First-principles data

crystal & symmetry & case & functional & remark & net moment [μB/atom] \\
\hline
NiCN$_2$ & Cmcm, #63 & - & GGA-PBEsol & - & 0.00 \\
Gd$_3$AlO & P-4m2, #115 & at 1.5 GPa & r2SCAN+SOC & - & 0.00 \\
VAlO3 & P63/mmc & spins up-down-up-down & r²SCAN & - & 0.00 \\
Fe$_3$GaTl$_2$ & P4/mmm, #123 & - & MS-PBEl & doubtful & 1.15 \\